DFT results

Q: What does r²SCAN+rVV10 give for Hg$_{4}$MnSeTe$_{4}$ (I-4)?
A: The shear modulus is 13 GPa and the E is 35 GPa.

Task: estimate the DFT (PBEsol) result for Al$_{3}$Fe$_{8}$ (R-3m).
Answer: shear modulus 85 GPa and E 221 GPa